| compound | system | functional | remark | activation barrier from the separately adsorbed reactants [eV] |
|---|---|---|---|---|
| CH2C* + O* -> CHC* + OH* on Ir (211) | - | r2SCAN+rVV10//rev-vdW-DF2 | the same calculation in rev-vdW-DF2 missed its lab check; a lower path, on which other bonds change too, may exist | 1.71 |
| MoO2F2* + B* → MoO2F* + BF* over Mo(110) at an B precoverage of 23.2 per nm² | surface cell area 1.12 nm² | optB88-vdW//rev-vdW-DF2 | the same calculation in rev-vdW-DF2 missed its lab check on clean surfaces' barriers | 0.50 |